{"formula": "MnFeSiO4", "sg": "P212121", "xc": "r²SCAN", "maximum atom-resolved spin moment [Bohr magnetons]": 4.540}
{"formula": "zinc hafnium oxide (ZnHfO₃)", "sg": "R3c", "xc": "PBEsol", "static k value": 27.5}
{"formula": "CrF₆O₃V₂", "sg": "Cc", "xc": "r²SCAN", "maximum atom-resolved spin moment [Bohr magnetons]": 2.790}
{"formula": "cobalt monoaluminide (CoAl)", "sg": "R3̄m", "case": "under biaxial strain of +0.5% in the (0001) plane", "xc": "PET-OMat-S (machine-learned potential)", "strain energy per atom [meV per atom]": 0.529, "mean in-plane stress (negative in compression) [GPa]": 1.330}
{"formula": "FeCuBC", "sg": "Amm2", "xc": "LDA", "remark": "not the ground state", "magnetic moment per atom [μB per atom]": 0.00}
{"formula": "tantalum vanadium oxide (TaVO₄)", "sg": "Cmmm", "case": "ferromagnetic configuration", "xc": "PBE", "V/N [A^3/atom]": 11.3}
{"formula": "Hg2PI", "sg": "P3m1", "xc": "PBE+D3(BJ)", "remark": "without LO-TO splitting", "highest Γ-point phonon frequency [1/cm]": 290}
{"formula": "InNTi₂ MAX phase", "xc": "PBE+SOC", "density of states within about 0.2 eV of the Fermi energy [states/eV per atom]": 0.557}